Q: What does WC give for Na₃Li₃Cl₄Br₂ in No. 12 (remark: doubtful: it includes the strain energy of another functional's geometry)?
A: The E_form is -1.77 eV per atom.

Q: What does LDA give for ordered Hf₀.₅Zr₀.₅NiSn in No. 160?
A: The E_form is -0.76 eV per atom.

Q: What does AM05 give for SnSi₂Ge₃ in No. 44 (remark: doubtful: it includes the strain energy of another functional's geometry)?
A: The E_form is 0.05 eV per atom.

Q: What does PBE give for TiV₂H₄ in No. 88?
A: The E_form is -0.28 eV per atom.

Q: What does PBEsol give for CdZnAsI in No. 160?
A: The E_form is -0.23 eV per atom.

Task: estimate the PBE result for Ca3Hg3AsP2 in P-62m.
Answer: E_form -0.57 eV per atom

Task: estimate the PBEsol result for Fe₆PtNi in No. 187 (remark: doubtful: it relaxed to a cell whose proportions differ from the given one's by over 8%).
Answer: E_form 0.05 eV per atom

Q: What does r2SCAN give for Ti4PdPt3Sn2Si2 in Cmm2?
A: The E_form is -0.90 eV per atom.

Q: What does PBE give for xenotime YPO4 in I41/amd (remark: doubtful: it includes the strain energy of another functional's geometry)?
A: The E_form is -3.02 eV per atom.

Q: What does PBEsol give for B2 MnV?
A: The E_form is -0.33 eV per atom.

Task: estimate the MACE-MPA-0 (machine-learned potential) result for thortveitite-type cadmium pyroarsenate.
Answer: E_form -1.40 eV per atom

Q: What does PBEsol give for Li2NbOsO6 in R-3?
A: The E_form is -1.99 eV per atom.